DFT results

Crystal & Space group & Functional & Remark & E$_{form}$ [eV atom⁻¹] \\
\hline
In$_2$GaAlSb$_4$ & P$\bar{4}$m2 & PET-OMAD-S (machine-learned potential) & - & -0.1 \\
Be$_2$Zn$_3$CdS$_4$Te$_2$ & P1 & DFT-PBEsol & - & -0.6 \\
Pb$_3$Hf$_2$SnO$_9$ & P3m1 & DFT-PBEsol & - & -2.2 \\
Pd$_2$InF$_8$ & C2/m & hybrid DFT (HSE06) & doubtful: it includes the strain energy of another functional's geometry & -1.7 \\